Calculated properties

Compound	Space group	Method	Phonon-limited resistivity at 300 K along the best direction [μΩ cm]	Ratio of the highest to the lowest resistivity by direction	Phonon-limited resistivity at 77 K by Ziman's formula [μΩ cm]	Rise of the phonon-limited resistivity with temperature at 300 K [% per K]	Drude lifetime of the electrons at 300 K [fs]	Plasma energy in PBEsol [eV]
InPt2As	P-6m2, no. 187	PBEsol	14.64	2.86	3.99	0.34	7.4	5.93
Ti2CN	R-3m	PBEsol	11.74	1.02	0.48	0.51	10.5	6.28
B2 YIn	Pm-3m	PBEsol	27.66	1.00	5.71	0.345	13.9	3.57